DFT results

ωB97X-D3(BJ) predicts that gaseous P2 (name: diphosphorus) has a P–P separation of 1.864 Å.